compound & space group & case & method & remark & result \\
\hline
Cd$_3$Ga$_2$O$_6$ & Cm & neutral $\mathrm{Vac_{O}}$ (site 2 of 6), 33-atom cell, from the pure elements & MACE-MPA-0 (machine-learned potential) & - & formation enthalpy 2.30 eV \\
γ-tin difluoride & - & (001) surface, 6.2 Å film & DFT-HSE06 & doubtful: the step to a band edge, which was taken from another method's bands, may not hold here & calculated E$_g$^dir 4.226 eV \\